At the rev-vdW-DF2 on r2SCAN+rVV10 geometries level, one Ag atom adsorbed on suspended graphene with an SW(55-77) defect (remark: not checked against measurements; the atom heals the defect) shows a barrier to pass through the sheet from where it lands of 5.59 eV.
At the rev-vdW-DF2 on r2SCAN+rVV10 geometries level, one Ag atom on suspended single-layer 1T-SnS2 with a closest-spaced pair of V_S, one per face (remark: not checked against measurements) shows a barrier to pass through the sheet from where it lands of 0.70 eV and a barrier to pass through the sheet from its deepest site of 0.79 eV.
At the RPBE on r2SCAN+rVV10 geometries level, individual Nb atom on a free-standing 1H-WSe2 membrane with a single-atom W vacancy (remark: not checked against measurements; a trap on the path costs more to leave; from below, a trap on the path costs more to leave; leaving the opening costs more) shows a barrier to pass through the sheet from where it lands (from above) of 0.01 eV and a barrier to pass through the sheet from where it lands (from below) of 0.01 eV.
According to HSE06+rVV10 on r2SCAN+rVV10 geometries, a lone titanium (Ti) atom on free-standing monolayer h-BN with a six-atom vacancy (one ring) singly H-terminated at each of 6 rim atoms (remark: not checked against measurements; an electronic state is unsure; assumes that the spin changes freely) has a barrier to pass through the sheet from where it lands of 0.71 eV.
At the RPBE on r2SCAN+rVV10 geometries level, one Ta adatom on free-standing monolayer h-BN with a four-atom hole (one N and its three neighbours) whose 6 rim atoms are replaced by O (remark: not checked against measurements) shows a barrier to pass through the sheet from where it lands of 0.98 eV and a barrier to pass through the sheet from its deepest site of 0.91 eV.
At the r2SCAN+rVV10 level, one Cr atom on free-standing monolayer 1H-WS2 with one W vacancy (remark: not checked against measurements; the atom falls into the opening, which then holds it; leaving the opening costs more) shows a barrier to pass through the sheet from where it lands of 0.00 eV.
At the HSE06+rVV10 on r2SCAN+rVV10 geometries level, one Ta atom on free-standing monolayer 1T-TiS2 with two S vacancies, one in each face and as close as they can be (remark: not checked against measurements; the empty opening is metastable; a trap on the path costs more to leave; assumes that the spin changes freely) shows a barrier to pass through the sheet from where it lands of 0.84 eV.
At the rev-vdW-DF2 on r2SCAN+rVV10 geometries level, one Ta atom on suspended single-layer 1T-SnS2 with a closest-spaced pair of V_S, one per face (remark: not checked against measurements; a trap on the path costs more to leave) shows a barrier to pass through the sheet from where it lands of 0.81 eV.
According to RPBE on r2SCAN+rVV10 geometries, lone Fe atom on a substrate-free h-BN monolayer with a four-atom hole left by taking out one N and its three nearest neighbours (remark: not checked against measurements; leaving the opening costs more) has a barrier to pass through the sheet from where it lands of 0.07 eV.
At the rev-vdW-DF2 on r2SCAN+rVV10 geometries level, one Nb atom on free-standing graphene with a trivacancy (remark: not checked against measurements; leaving the opening costs more) shows a barrier to pass through the sheet from where it lands of 0.01 eV.
According to rev-vdW-DF2 on r2SCAN+rVV10 geometries, single Sn atom on freestanding 1H-MoSe2 monolayer with two adjacent Se column vacancies (four Se atoms missing) (remark: not checked against measurements; leaving the opening costs more) has a barrier to pass through the sheet from where it lands of 1.35 eV.
According to r2SCAN+rVV10, one Cu atom on a free-standing pristine WSe2 monolayer with the trigonal prismatic 1H structure (remark: not checked against measurements) has a barrier to pass through the sheet from where it lands of 2.17 eV.